Computed values

Q: What does hybrid DFT (HSE06) give for a substitutional tin impurity at the titanium site in B11 TiAu (P4/nmm) (sublattice concentration 1/16)?
A: The ΔE$_{sub}$ is 0.82 eV.

Task: estimate the DFT-PBEsol result for a substitutional zinc impurity at the cobalt site (11-fold site) in orthorhombic FeCo$_{2}$Ge$_{2}$ (Pmma) (sublattice concentration 1/12) (remark: doubtful: it relaxed to a cell whose proportions differ from the given one's by over 8%).
Answer: ΔE$_{sub}$ 0.95 eV

Q: What does DFT (LDA) give for a substitutional hafnium impurity at the titanium site (8-fold site) in hexagonal Ti$_{5}$NiSb$_{3}$ (P6$_{3}$/mcm) (sublattice concentration 1/20) (remark: doubtful: it includes the strain energy of another functional's geometry)?
A: The ΔE$_{sub}$ is 0.30 eV.

Q: What does hybrid DFT (HSE06) give for a substitutional cadmium impurity at the indium site (12-fold site) in tetragonal YAgIn$_{5}$ (P4/mmm) (sublattice concentration 1/20)?
A: The ΔE$_{sub}$ is -0.09 eV.

Q: What does DFT (r2SCAN) give for a substitutional nitrogen impurity at the oxygen site in cubic BNbO$_{4}$ (F-43m) (sublattice concentration 1/16)?
A: The ΔE$_{sub}$ is 5.34 eV.

Q: What does hybrid DFT (HSE06) give for a substitutional germanium impurity at the tin site (site 2 of 2) in trigonal ordered Sn$_{0.25}$Si$_{0.75}$ (P3m1) (sublattice concentration 1/8)?
A: The ΔE$_{sub}$ is -0.43 eV.

Task: estimate the rVV10 result for a substitutional iodine impurity at the tellurium site (site 6 of 7) in trigonal Mo$_{3}$VSeTe$_{7}$ (P3m1) (sublattice concentration 1/21) (remark: doubtful).
Answer: ΔE$_{sub}$ -0.42 eV

Task: estimate the optPBE-vdW result for a substitutional aluminum impurity at the tin site in cubic HgSnBi$_{2}$ (Fm-3m) (sublattice concentration 1/8) (remark: doubtful: it includes the strain energy of another functional's geometry).
Answer: ΔE$_{sub}$ 0.09 eV

Task: estimate the SG4 result for a substitutional nitrogen impurity at the carbon site (site 3 of 5) in monoclinic Si$_{6}$C$_{5}$Ge (Pm) (sublattice concentration 1/10) (remark: doubtful: it includes the strain energy of another functional's geometry).
Answer: ΔE$_{sub}$ -0.36 eV

Task: estimate the DFT-PBEsol result for a substitutional arsenic impurity at the cobalt site in Heusler TaCo$_{2}$Al (sublattice concentration 1/16).
Answer: ΔE$_{sub}$ 2.10 eV

Task: estimate the DFT-PBEsol result for a substitutional vanadium impurity at the platinum site in cubic PtN$_{2}$ (Pa-3) (sublattice concentration 1/8).
Answer: ΔE$_{sub}$ -0.59 eV

Q: What does hybrid DFT (HSE06) give for Cr substituting for Mo (next to 3 S and 3 Se) in TaMoS3Se (P1) (1 in 4) (remark: doubtful: it includes the strain energy of another functional's geometry)?
A: The ΔE$_{sub}$ is 0.57 eV.